Computed values

Compound; System; Theory; Interatomic distance d_C–N from the defect C, averaged over 2 adjacent N atoms [Å]; Total spin moment m_spin [Bohr magnetons]
h-BN; (C_B–V_N) defect complex, at the experimental lattice constant, q = +1, point group Cs; r2SCAN meta-GGA; 1.334; 1